Calculations on Sc3Au [No. 62] with r²SCAN yield a nearest-neighbour Sc–Au distance of 2.66 Å.
Calculations on TlBa2ReO6 [R-3] with r²SCAN yield a nearest-neighbour Re–O distance of 1.88 Å, a nearest-neighbour Ba–O distance of 2.64 Å and a nearest-neighbour Tl–O distance of 2.69 Å.
Calculations on Na2Li2SeS [No. 99] with r²SCAN yield a nearest-neighbour Li–S distance of 2.48 Å, a nearest-neighbour Li–Se distance of 2.55 Å, a nearest-neighbour Na–S distance of 2.84 Å and a nearest-neighbour Na–Se distance of 2.89 Å.
Calculations on AcHg2Al2 [No. 129] with r²SCAN yield a nearest-neighbour Hg–Al distance of 2.64 Å and a nearest-neighbour Ac–Al distance of 3.51 Å.
With r2SCAN+rVV10, we obtain for C10H18Cu3N4O16P4 [No. 2] a nearest-neighbour H–O distance of 0.97 Å, a nearest-neighbour N–H distance of 1.03 Å, a nearest-neighbour H–C distance of 1.07 Å, a nearest-neighbour N–C distance of 1.33 Å, a nearest-neighbour C–O distance of 1.43 Å and a nearest-neighbour P–O distance of 1.52 Å.
Calculations on CaAlF5 [No. 71] with r²SCAN yield a nearest-neighbour Al–F distance of 1.76 Å and a nearest-neighbour Ca–F distance of 2.19 Å.
Calculations on EuGe2 [No. 65] with r²SCAN yield a closest Ge–Ge contact distance of 2.49 Å and a nearest-neighbour Eu–Ge distance of 3.19 Å.
Calculations on ScRh4In3 [No. 139] with r²SCAN yield a nearest-neighbour Rh–In distance of 2.76 Å and a nearest-neighbour Sc–Rh distance of 2.78 Å.
With r²SCAN, we obtain for Ag5Au2Zn5 [C2/m] a closest Zn–Zn contact distance of 2.60 Å, a nearest-neighbour Au–Zn distance of 2.61 Å and a nearest-neighbour Ag–Zn distance of 2.68 Å.
Calculations on Cu2UO2(AsO4)2 [No. 12] with r²SCAN yield a nearest-neighbour As–O distance of 1.66 Å, a nearest-neighbour U–O distance of 1.81 Å and a nearest-neighbour Cu–O distance of 1.96 Å.
With r2SCAN+rVV10, we obtain for C12H22Au2Cl6F4P2 [No. 12] a nearest-neighbour C–H distance of 1.09 Å, a nearest-neighbour C–F distance of 1.35 Å, a closest C–C contact distance of 1.53 Å, a nearest-neighbour C–Cl distance of 1.78 Å, a nearest-neighbour C–P distance of 1.85 Å and a nearest-neighbour Au–P distance of 2.20 Å.
Calculations on Sc4Co4Ge7 [No. 139] with r²SCAN yield a nearest-neighbour Co–Ge distance of 2.45 Å, a closest Ge–Ge contact distance of 2.47 Å and a nearest-neighbour Sc–Ge distance of 2.71 Å.
With r²SCAN, we obtain for La2CdIn5 [No. 139] a nearest-neighbour Cd–In distance of 3.36 Å, a closest In–In contact distance of 3.36 Å and a nearest-neighbour La–In distance of 3.36 Å.
Calculations on C12H9Cl2N5OZn2 [No. 15] with r2SCAN+rVV10 yield a nearest-neighbour O–H distance of 0.98 Å, a nearest-neighbour C–H distance of 1.08 Å, a nearest-neighbour C–N distance of 1.34 Å, a closest C–C contact distance of 1.39 Å, a nearest-neighbour Zn–O distance of 1.92 Å and a nearest-neighbour Zn–Cl distance of 2.21 Å.
Calculations on Mn2Si4O11 [No. 2] with r2SCAN+U yield a nearest-neighbour Si–O distance of 1.59 Å and a nearest-neighbour Mn–O distance of 1.80 Å.
With r²SCAN, we obtain for Ca2Rh3Pt [No. 166] a closest Rh–Rh contact distance of 2.65 Å, a nearest-neighbour Rh–Pt distance of 2.67 Å and a nearest-neighbour Ca–Pt distance of 3.11 Å.